Formula & Space group & Case & Theory & Remark & Result \\
\hline
SiO$_{2}$(101) (α-cristobalite, 4.9 single silanols/nm²) & - & gain peak (mostly the C-H stretch of CH bonded to two C and Ru; the lower in wavenumber of 2 such) in the infrared difference spectrum (after less before, reacting groups only, field normal to the surface, 20 cm-1 line width) of the step O-H* + Ru(EtCp)(dmpd) → O-Ru(EtCp)* + Hdmpd (dmpd = 2,4-dimethylpentadienyl), simulation cell of 1.6 nm² & r2SCAN+rVV10 & not checked against measurements; the product may have lower forms & ΔI$_{IR}$ gained per cell (equal-height single line) 1.3 km/mol \\
wurtzite GaN & P6$_{3}$mc & Si dopant on a N site (Si$_{\mathrm{N}}$), charge state -1, free-carrier scattering neglected, defect concentration 1 × 10²⁰ cm⁻³, directionally averaged & HSE06 (partly with r2SCAN force constants) + T-matrix and Boltzmann transport & the same calculation in r2SCAN missed its lab check on dopants that give free carriers; the defect's scattering is probably a little low; the change in the bonds probably reaches beyond the atoms calculated & κ$_{L}$ (300 K, boundary MFP 20 nm) 16.0 W/(m·K); κ$_{L}$ (300 K, boundary MFP 100 nm) 35.1 W/(m·K); κ$_{L}$ (300 K, boundary MFP 1000 nm) 69.7 W/(m·K) \\
interstitial H near the interface of amorphous Al2O3 on amorphous In3GaZn2O8 & - & 0.5 Å into the amorphous Al2O3 from interface 2, bonded to 1 O at charge +1, bonded to 1 In + 1 Zn at charge -1 & TASK & one site in one model; shallow levels aren't counted; its depth differs with its charge & stable defect charge from VBM to CBM of amorphous In$_{3}$GaZn$_{2}$O$_{8}$ 1 e \\
single interstitial Y atom in a-Al$_{2}$O$_{3}$ & - & q = +3, mean over supercells & r2SCAN+rVV10 on r2SCAN geometries & not checked against measurements; a learned potential made the glass; a lower path may be missing & effective migration barrier over 10 Å, measured from the lowest site 4.98 eV \\
the gas-phase dissociative electron attachment e⁻ + AsHMe → AsH + CH3⁻ & - & - & PBE0-D3(BJ)//ωB97X-D3(BJ) & not checked against measurements & thermochemical threshold at 0 K 2.58 eV \\
Ru(0001), with a quarter layer of O in hcp hollows (2×2) & - & surface Ru atom (bonded to 9 Ru, and to 2 C of the adsorbate; 1.1 Å below the adsorbate-free surface's top heavy atom; one of 2 alike) beside reacted PhSH (split into C6H5S (on O and Ru) and H (on Ru)), coverage 0.99 per nm² & r2SCAN+rVV10 & other products may be lower & min. Ru-Ru bond distance 2.65 Å; longest Ru–Ru bond 2.76 Å; shortest Ru–C bond length to the adsorbate 2.28 Å; length of the longest ruthenium–carbon bond to the adsorbed species 2.39 Å \\
NO adsorbed on the clean, buckled-dimer Si(100)-p(2×2) surface & - & coverage 0.85 × 10¹⁴ cm⁻², molecular state & rev-vdW-DF2//r2SCAN+rVV10 & the same calculation in r2SCAN+rVV10 missed its lab check & adsorption energy (negative if bound) -2.11 eV \\
one Sb adatom on free-standing monolayer 1H-MoS$_{2}$ carrying a columnar O double substitution of S & - & - & rev-vdW-DF2 on r2SCAN+rVV10 geometries & not checked against measurements; the saddle is unconfirmed; assumes that the spin changes freely & out-of-plane migration barrier through the layer from the landing site 5.86 eV \\
polar Pca2₁ phase of Hf$_{0.5}$Zr$_{0.5}$O$_{2}$ with 3.12 cat.% Be and compensating vacancies on 1.56% of O sites & - & mechanically free, single Zr$_{16}$Hf$_{15}$BeO$_{63}$ SQS, monodomain, long axis as 1, polarization as 3, sign of P taken from the fluorite reference & GGA-PBEsol & not checked against measurements & piezoelectric strain constant d$_{33}$ -2.2 pm/V; piezoelectric strain constant d$_{31}$ -2.2 pm/V; piezoelectric strain constant d$_{32}$ -2.5 pm/V; piezoelectric strain constant d$_{15}$ -2.7 pm/V; piezoelectric strain constant d$_{24}$ 8.9 pm/V; effective d33,f of a film clamped by its substrate, along c -3.66 pm/V \\
a bilayer of H-WSTe (S-W-Te from the bottom) on MoSe2 sliding from AbA BcB to AbA CaC stacking & - & sites lettered from the bottom, anions in capitals, strained to a common lattice & LDA & not checked against measurements & lattice constant 3.272 Å; change in the electrostatic potential jump, upper minus lower vacuum 187.8 mV; switchable 2D polarisation (half the magnitude of the change in vertical dipole per unit area) 0.832 pC/m; sliding barrier (out of AbA BcB stacking) 25.79 meV per unit cell; sliding barrier per area (out of AbA BcB stacking) 2.782 meV/Å²; sliding barrier E$_{b}$ from the AbA CaC state 16.45 meV per unit cell \\
rutile GeO$_{2}$ & - & V_Ge, charge state -4, free-carrier scattering neglected, defect concentration 1 × 10²⁰ cm⁻³, directionally averaged & PBEsol (partly with r2SCAN force constants) + T-matrix and Boltzmann transport & the same calculation in r2SCAN missed its lab check on dopants that give free carriers; the defect's scattering is probably a little low; the change in the bonds probably reaches beyond the atoms calculated; a lower structure may have been missed; this charge state may not be the stable one & suppression of the phonon thermal conductivity at 300 K 36 %; increase in thermal resistivity at 300 K 13 m K/kW \\
Ta(CO)$_{2}$* on Si-terminated TaSi$_{2}$(10$\bar{1}$2) & - & - & r2SCAN+rVV10//rev-vdW-DF2 & the same calculation in rev-vdW-DF2 missed its lab check & formation energy ΔE$_{f}$ with respect to solid tantalum and gaseous CH$_{4}$, H$_{2}$O and H$_{2}$ 3.25 eV \\
amorphous oxide with a metal composition of In:Ga:Zn = 4:1:1 & - & O atom (bonded to 1 In and 2 Ga; 3.38 Å from the defect) at interstitial H (charge -1; as a hydroxyl; nearest metals In at 2.4 Å, In at 2.4 Å, In at 2.5 Å, In at 2.9 Å and Ga at 3.0 Å) & LAK on r2SCAN geometries & such values missed their lab check; a learned potential made the glass; metals trap two of the electrons, and in HSE06 such forms are almost never as stable as charge +1; includes a lasting rearrangement of the glass & C_Q(¹⁷O) 4.83 MHz \\
gas-phase dissociative ionization e⁻ + Ga(acac)3 → Ga(acac)2 + acac⁺ (rearranged) + 2 e⁻ & - & acac: acetylacetonato & PBE0-D3(BJ)//ωB97X-D3(BJ) & not checked against measurements & thermochemical threshold at 0 K 12.36 eV \\
the gas-phase dissociative electron attachment e⁻ + SnCl3(OSiH3) → SnCl3⁻ + SiH3O & - & - & B2GP-PLYP-D3(BJ)//ωB97X-D3(BJ) & not checked against measurements & thermochemical threshold at 0 K -0.25 eV \\
surface reaction CH$_{3}$CH(CH$_{2}$)NCHCNC* → CH$_{3}$C(CH$_{2}$)NCHCNC* + H* on the Ni-terminated δ-Ni$_{2}$Si(100) surface (axes b < a < c) & - & - & r2SCAN+rVV10//rev-vdW-DF2 & not checked against measurements & ΔE$_{rxn}$ (species adsorbed separately) -0.30 eV \\
Si2H6 adsorbed on bare Ta(110) & - & coverage 0.81 per nm², reacted: split into Si2H2 (on Ta) and 4 × H (on Ta), 4 Si-H bonds opened & rev-vdW-DF2 & - & closest bonding distance of adsorbate Si to surface Ta 2.54 Å \\
iodine–tantalum neutral-atom pair in isolation & - & zero of energy at infinitely separated atoms, lowest electronic state obtained & scalar-relativistic PBE0 & not checked against measurements & interaction energy at a separation of 0.4 Å 8364.6 eV; interaction energy at a separation of 0.45 Å 5772.4 eV; interaction energy at a separation of 0.5 Å 4117.0 eV; interaction energy at a separation of 0.6 Å 2249.2 eV; interaction energy at a separation of 0.7 Å 1285.4 eV; interaction energy at a separation of 0.8 Å 760.7 eV \\
bare monoclinic HfO2(-111) & - & one impact of a neutral 5 eV O atom, incident along the normal, on a line that passes 0.80 Å from O 1.2 Å below the top and 1.59 Å from Hf 1.2 Å below the top, slab at 0 K, depths below the host's highest atom, negative above it & r2SCAN molecular dynamics & the total energy wasn't well conserved; one trajectory, not a mean & change in potential energy ΔU at t = 1.2 fs -0.08 eV; change in potential energy ΔU at t = 9.2 fs -0.20 eV; change in potential energy ΔU at t = 17.1 fs -0.42 eV; change in potential energy ΔU at t = 24.8 fs -0.54 eV; change in potential energy ΔU at t = 32.8 fs -0.34 eV; change in potential energy ΔU at t = 40.7 fs 2.69 eV \\
gaseous NI2⁻ & - & triplet, in loosely held pieces, anion of: nitrogen diiodide & ωB97X-D3(BJ) & - & zero point energy (ZPE) 0.054 eV \\
clean Si(001)-2×1 with a single Ge atom at the nearest non-bonded equivalent surface site & - & reaction SiH2Cl2(g) → SiHCl2* + H* (dissociative adsorption) at the two atoms of one dimer (bare Si and bare Si), surface supercell of 2.36 nm² & RPBE//r2SCAN+rVV10 & not checked against measurements & reactant adsorption energy (negative if bound) 0.16 eV; E(product) − E(separated reactants) -1.62 eV \\
electron-impact dissociative attachment of WHCl$_{3}$ gas forming WCl$_{3}$ and H⁻ & - & - & PBE0-D3(BJ)//ωB97X-D3(BJ) & not checked against measurements & thermochemical threshold at 0 K 2.14 eV \\
the gas-phase dissociative ionization e⁻ + SH(OiPr) → S(OiPr)⁺ + H + 2 e⁻ & - & - & CCSD(T)//ωB97X-D3(BJ) & not checked against measurements & thermochemical threshold at 0 K 11.71 eV \\
bare amorphous InGaZnO4 & - & Cl atom (bonded to Si, and to In of the surface) of intact adsorbed Si2Cl6, coverage 0.86 per nm² & PBEsol ΔSCF on r2SCAN+rVV10 geometries & not checked against measurements; one small patch, and a learned potential made the glass; at best metastable, as a reacted form is lower & Cl 2p3/2 XPS chemical shift referenced to the Cl atom bonded to Si in the free Si$_{2}$Cl$_{6}$ molecule -0.75 eV \\
the reactant complex of the gas-phase oxidative addition RhCp + HI → RhHCpI & - & triplet & ωB97M-V//ωB97X-D3(BJ) & not checked against measurements & relative enthalpy ΔH at 298 K (isolated reactants taken as zero) -71.4 kJ/mol \\
single interstitial Na atom in a-Al$_{2}$O$_{3}$ & - & Fermi energy at midgap & r2SCAN+rVV10 on r2SCAN geometries & not checked against measurements; a learned potential made the glass & ground-state charge state 1 e \\
gaseous Sn(allyl)Me3 & - & name: (allyl)trimethyltin & binary-encounter-Bethe (BEB) theory on Hartree-Fock orbitals with an ωB97M-V threshold & not checked against measurements & total electron impact ionisation cross-section at 10 eV 0.353 Å²; total electron impact ionisation cross-section at 12 eV 1.17 Å²; total electron impact ionisation cross-section at 15 eV 2.98 Å²; total electron impact ionisation cross-section at 20 eV 7.70 Å²; total electron impact ionisation cross-section at 30 eV 14.3 Å²; total electron impact ionisation cross-section at 50 eV 19.5 Å² \\
zinc-blende GaAs & F-43m & vacancy of As next to a vacancy of Ga, charge +1, spin 1/2, about Cs symmetry, nucleus: Ga with 4 As at 2.44 to 2.50 Å, 5.91 Å from the atom with the most spin, mean of 2 alike & HSE & sensitive to the k-mesh & N↑ − N↓ in the atom's Voronoi cell 0.021 electrons; N$_{s}$↑ − N$_{s}$↓ in the atom's PAW sphere 0.003 electrons; net p-electron spin within the atom's projector augmented-wave sphere 0.015 electrons; atomic d spin population ρ$_{d}$ (PAW sphere) 0.002 electrons \\
zinc-blende ZnSe & F-43m & Zr on Zn's site & r2SCAN with HSE06 band edges & less sure for a partly filled d or f shell; the host's gap may be too narrow & E(+2/+1) - E$_{VBM}$ 1.35 eV; E$_{CBM}$ - E(+2/+1) 1.07 eV; E(+1/0) - E$_{VBM}$ 2.16 eV; E$_{CBM}$ - E(+1/0) 0.26 eV \\
gaseous InOI & - & name: iodooxoindium & ωB97M-V//ωB97X-D3(BJ) & not checked against measurements; probably a little low, as the bonds to iodine come out too short & vertical electron affinity 1.02 eV \\
single Ni atom on free-standing ML 1H-TaS$_{2}$ with one empty S column & - & at the highest point of the minimum-energy path through the sheet & rev-vdW-DF2 & - & absolute out-of-plane displacement from the sheet mid-plane 0.00 Å; Bader partial charge of nickel -0.66 e; Hirshfeld magnetic moment of Ni 0.00 μB; total spin magnetic moment 0 μB; shortest Ni-Ta distance 2.33 Å; ΔE$_{def}$(sheet) 0.61 eV \\
gallium–osmium neutral-atom pair in isolation & - & lowest state identified, atoms colliding head-on, vs. initial relative kinetic energy & scalar-relativistic ωB97M-V & not checked against measurements; lacks spin-orbit coupling, which matters here & apsis of the collision at 1 eV 1.875 Å; apsis of the collision at 3 eV 1.766 Å; apsis of the collision at 10 eV 1.603 Å; apsis of the collision at 30 eV 1.386 Å; apsis of the collision at 100 eV 1.118 Å \\